HISS + transition-state theory with r²SCAN prefactors run on H_i defect in amorphous In-Ga-Zn oxide, cation ratio In:Ga:Zn = 3:1:1, 168-atom supercell, sample 2 (remark: a learned potential made the glass; the activation energy is too high, to judge by measurements; the highest saddle's energy is only estimated) finished: log10 of the defect's diffusivity in cm²/s (charge +1, at 100 °C) = -19.8, log10 of the defect's diffusivity in cm²/s (charge +1, at 200 °C) = -15.8, log10 of the defect's diffusivity in cm²/s (charge +1, at 300 °C) = -13.2, log10 of the defect's diffusivity in cm²/s (charge +1, at 400 °C) = -11.3
HSE06 + transition-state theory with r²SCAN prefactors run on oxygen vacancy in low-density amorphous InGaZnO4 (4.75 g/cm³), 168-atom supercell, sample 7 (remark: a learned potential made the glass; not checked against measurements) finished: log10 of the defect's diffusivity in cm²/s (charge +2, at 100 °C) = -25.3, log10 of the defect's diffusivity in cm²/s (charge +2, at 200 °C) = -20.6, log10 of the defect's diffusivity in cm²/s (charge +2, at 300 °C) = -17.5, log10 of the defect's diffusivity in cm²/s (charge +2, at 400 °C) = -15.4
DD-PBE0 + transition-state theory with r²SCAN prefactors run on O-vacancy defect in an a-Ga-Zn-O film composition of Ga:Zn = 5:1 (atomic), 174-atom supercell, sample 7 (remark: a learned potential made the glass; not checked against measurements; the highest saddle's energy is only estimated) finished: log10 of the defect's diffusivity in cm²/s (at 100 °C, Fermi level at the conduction band minimum, with trapping at charge 0) = -43.4, log10 of the defect's diffusivity in cm²/s (at 200 °C, Fermi level at the conduction band minimum, with trapping at charge 0) = -34.5, log10 of the defect's diffusivity in cm²/s (at 300 °C, Fermi level at the conduction band minimum, with trapping at charge 0) = -28.6, log10 of the defect's diffusivity in cm²/s (at 400 °C, Fermi level at the conduction band minimum, with trapping at charge 0) = -24.5
r²SCAN + transition-state theory run on an O vacancy in amorphous In-Ga-Zn oxide (In:Ga:Zn = 3:2:1), 174-atom sample no. 2 (remark: a learned potential made the glass; not checked against measurements; corrected for the glass's own relaxation) finished: log10 of the defect's diffusivity in cm²/s (charge +2, at 100 °C) = -19.4, log10 of the defect's diffusivity in cm²/s (charge +2, at 200 °C) = -15.7, log10 of the defect's diffusivity in cm²/s (charge +2, at 300 °C) = -13.2, log10 of the defect's diffusivity in cm²/s (charge +2, at 400 °C) = -11.5
r²SCAN + transition-state theory run on oxygen vacancy in 2:1:3 amorphous In-Ga-Zn oxide (In:Ga:Zn cation ratio), 162-atom supercell, sample 2 (remark: a learned potential made the glass; not checked against measurements; corrected for the glass's own relaxation) finished: log10 of the defect's diffusivity in cm²/s (charge +2, at 100 °C) = -11.4, log10 of the defect's diffusivity in cm²/s (charge +2, at 200 °C) = -9.1, log10 of the defect's diffusivity in cm²/s (charge +2, at 300 °C) = -7.7, log10 of the defect's diffusivity in cm²/s (charge +2, at 400 °C) = -6.7
HSE06 + transition-state theory with r²SCAN prefactors run on H interstitial in amorphous Ga-Zn-O (Ga:Zn = 1:5), 150-atom supercell, sample 6 (remark: a learned potential made the glass; the activation energy is too high, to judge by measurements) finished: log10 of the defect's diffusivity in cm²/s (charge +1, at 100 °C) = -20.3, log10 of the defect's diffusivity in cm²/s (charge +1, at 200 °C) = -16.4, log10 of the defect's diffusivity in cm²/s (charge +1, at 300 °C) = -13.8, log10 of the defect's diffusivity in cm²/s (charge +1, at 400 °C) = -12.0
HSE06 + transition-state theory with r²SCAN prefactors run on interstitial H in amorphous Ga-Zn oxide (Ga:Zn = 2:1), 168-atom sample no. 3 (remark: a learned potential made the glass; the activation energy is too high, to judge by measurements) finished: log10 of the defect's diffusivity in cm²/s (charge +1, at 100 °C) = -19.0, log10 of the defect's diffusivity in cm²/s (charge +1, at 200 °C) = -15.4, log10 of the defect's diffusivity in cm²/s (charge +1, at 300 °C) = -13.0, log10 of the defect's diffusivity in cm²/s (charge +1, at 400 °C) = -11.3
DD-PBE0 + transition-state theory with r²SCAN prefactors run on oxygen vacancy in 1:4:1 amorphous In-Ga-Zn oxide (In:Ga:Zn cation ratio), 174-atom supercell, sample 7 (remark: a learned potential made the glass; not checked against measurements) finished: log10 of the defect's diffusivity in cm²/s (charge +2, at 100 °C) = -24.6, log10 of the defect's diffusivity in cm²/s (charge +2, at 200 °C) = -19.9, log10 of the defect's diffusivity in cm²/s (charge +2, at 300 °C) = -16.9, log10 of the defect's diffusivity in cm²/s (charge +2, at 400 °C) = -14.8